HNiOF (#160), neutral V_{Ni} defect, 28-atom cell / r2SCAN / average nearest-neighbor outward relaxation at the defect site: 0.191 Å / largest host-atom relaxation distance: 0.292 Å
Ga8P3As4Sb (Pm), neutral Ga vacancy (site 3 of 8), 32-atom cell / r2SCAN / average nearest-neighbor outward relaxation at the defect site: -0.242 Å / largest host-atom relaxation distance: 0.747 Å
Ca₂CoNiN₂ (#47), neutral V_{N} defect (next to 2 Ni), 24-atom cell / r2SCAN / average nearest-neighbor outward relaxation at the defect site: -0.019 Å / largest host-atom relaxation distance: 0.029 Å
Mg₂GaBiO₆ (#146), neutral V_{Ga} defect, 40-atom cell / r2SCAN / average nearest-neighbor outward relaxation at the defect site: 0.188 Å / largest host-atom relaxation distance: 0.300 Å
Sc2MnNi2 (C2/m), neutral Mn-on-Sc antisite, 30-atom cell / r2SCAN / average nearest-neighbor outward relaxation at the defect site: -0.032 Å / largest host-atom relaxation distance: 0.066 Å
ordered In₀.₄Ga₀.₆N (#8), neutral Ga_{In} defect (site 2 of 2), 30-atom cell / r2SCAN / average nearest-neighbor outward relaxation at the defect site: -0.156 Å / largest host-atom relaxation distance: 0.206 Å
TaW₃Mo₂N₆ (#8), neutral Ta_{W} defect (site 3 of 3), 36-atom cell / r2SCAN / average nearest-neighbor outward relaxation at the defect site: 0.007 Å / largest host-atom relaxation distance: 0.021 Å
KCr3S5 (C2/m), neutral S vacancy (site 4 of 5), 36-atom cell / r2SCAN (remark: not the ground state) / average nearest-neighbor outward relaxation at the defect site: 0.139 Å / largest host-atom relaxation distance: 0.173 Å
ordered HgS₀.₇₅Se₀.₂₅ (#156), neutral V_{S} defect (site 1 of 6), 48-atom cell / PBEsol / average nearest-neighbor outward relaxation at the defect site: -0.076 Å / largest host-atom relaxation distance: 1.160 Å
Pd₁₄InSb (#123), neutral In_{Pd} defect (site 2 of 5), 32-atom cell / r2SCAN / average nearest-neighbor outward relaxation at the defect site: 0.007 Å / largest host-atom relaxation distance: 0.034 Å
Mg₂Cd₃Se₂Te₃ (#44), neutral V_{Te} defect (next to 4 Mg), 30-atom cell / r2SCAN / average nearest-neighbor outward relaxation at the defect site: -0.367 Å / largest host-atom relaxation distance: 0.460 Å
CdZn5S4Se2 (Pm), neutral Se-on-S antisite (site 3 of 4), 24-atom cell / r2SCAN / average nearest-neighbor outward relaxation at the defect site: 0.077 Å / largest host-atom relaxation distance: 0.093 Å
CsGaBr₄ (#62), neutral V_{Ga} defect, 24-atom cell / PBEsol / average nearest-neighbor outward relaxation at the defect site: -0.171 Å / largest host-atom relaxation distance: 2.090 Å
Li₂PtF₆ (#136), neutral V_{Pt} defect, 36-atom cell / r2SCAN / average nearest-neighbor outward relaxation at the defect site: 0.287 Å / largest host-atom relaxation distance: 0.321 Å
In₅Al (#69), neutral V_{In} defect (10-fold site), 24-atom cell / r2SCAN / average nearest-neighbor outward relaxation at the defect site: -0.144 Å / largest host-atom relaxation distance: 0.226 Å
Y₃ZnAl₂ (#123), neutral V_{Al} defect, 24-atom cell / r2SCAN / average nearest-neighbor outward relaxation at the defect site: -0.059 Å / largest host-atom relaxation distance: 0.093 Å